Calculated properties

| Formula | Symmetry | System | Method | Remark | Result |
|---|---|---|---|---|---|
| PbGe | #119 | - | AM05 | - | density of states within about 0.2 eV of the Fermi energy 0.503 states/eV per atom |
| MoReS2Se2 | #156 | - | PBE+D3(BJ) | - | density of states within about 0.2 eV of the Fermi energy 0.477 states/eV per atom |
| Mg3Sb2As2P2 | Cmm2 | +1% uniaxial strain along [010] | DFT-PBEsol | - | density of states within about 0.2 eV of the Fermi energy 0.251 states/eV per atom; strain energy 0.207 meV atom⁻¹; stress along the uniaxial loading direction (positive for tension) 0.314 GPa |
| rutile NbO2 | - | pressurized to 8 GPa | DFT (r2SCAN) | - | density of states within about 0.2 eV of the Fermi energy 0.425 states/eV per atom |
| VMoGe2Si2 | #22 | using the TiMoGe2Si2 cell parameters | DFT-PBE | - | density of states within about 0.2 eV of the Fermi energy 0.615 states/eV per atom |
| AgGaSeTe | #156 | uniaxially strained by -2.4% along [0001] | PBE+D3 | - | density of states within about 0.2 eV of the Fermi energy 0.355 states/eV per atom; ⟨v_F⟩ 6.268 10⁵ m/s |
| Ca2MgOsO6 | Fm-3m | - | DFT-PBE | - | density of states within about 0.2 eV of the Fermi energy 0.339 states/eV per atom; spin polarisation near the Fermi level 59.97 %; maximum atom-resolved spin moment 0.811 μB |
| Sb | Pm-3m | - | RPBE | - | density of states within about 0.2 eV of the Fermi energy 0.503 states/eV per atom; ⟨v_F⟩ 15.55 10⁵ m/s |
| ordered SnS1.5Se0.5 | #156 | pressurized to 1.5 GPa | DFT (LDA) | doubtful | density of states within about 0.2 eV of the Fermi energy 0.281 states/eV per atom |
| TaSiC2 | #156 | - | DFT (r2SCAN) | - | density of states within about 0.2 eV of the Fermi energy 0.280 states/eV per atom |
| ordered Hf0.8Zr0.2C | #166 | - | DFT (LDA) | - | density of states within about 0.2 eV of the Fermi energy 0.147 states/eV per atom |
| ordered Ta0.375Nb0.625 | #47 | - | MS2 | - | density of states within about 0.2 eV of the Fermi energy 1.441 states/eV per atom |
| In2NAs | #156 | (10-10) plane strained biaxially by -1% | DFT-PBE | - | density of states within about 0.2 eV of the Fermi energy 0.186 states/eV per atom |
| ZrSi3C2Ge2 | #156 | - | RPBE | - | density of states within about 0.2 eV of the Fermi energy 0.309 states/eV per atom |
| MnMoB2 | I-4m2 | on the lattice of WMoB2 | DFT (r2SCAN) | - | density of states within about 0.2 eV of the Fermi energy 0.423 states/eV per atom; spin polarisation near the Fermi level -5.36 %; maximum atom-resolved spin moment 2.675 μB |
| PbVO2S | #123 | - | DFT-PBE | - | density of states within about 0.2 eV of the Fermi energy 0.309 states/eV per atom; spin polarisation near the Fermi level 84.70 %; maximum atom-resolved spin moment 1.064 μB |